Calculations on the reaction N-AlMeCl* + NH3 → N-AlCl(NH2)* + CH4 (co-reactant's ligand exchange; following N-H* + AlMe2Cl → N-AlMeCl* + CH4; the grafted Al is bonded to one N and two NH2 of the surface) on NH2/NH-terminated β-Si3N4(0001) (6.0 NH2 nm⁻², 6.0 NH nm⁻²) (surface cell area 1.50 nm²) with RPBE//r2SCAN+rVV10 (remark: not checked against measurements) yield a pre-reaction adsorption energy, negative when bound of -0.14 eV, a reaction energy with both reactants and products at infinite separation of -0.92 eV, a pre-desorption reaction energy, from separated reactants to adsorbed products of -0.85 eV and a ΔE_des of the gaseous product of -0.07 eV.